{"formula": "a Si dangling bond (backed by three O) near the interface of SiO2 on Si(111)", "case": "4.8 Å into the amorphous SiO2 from interface 2", "xc": "HSE06", "remark": "one site in one model; this method missed its lab check", "thermodynamic transition level ε(+1/0) relative to the Si valence band maximum [eV]": 0.01}
{"formula": "near-interface Si DB (back bonds to 2 Si + 1 O) in HfO₂/SiO₂/Si(001) model 2", "case": "0.6 Å into the Si from interface 1, the upper (001) face of Si against SiO2", "xc": "HISS", "remark": "one site in one model; one charge is only metastable; the same calculation in HSE06 failed its lab check", "thermodynamic transition level ε(0/-1) relative to the Si valence band maximum [eV]": 1.45}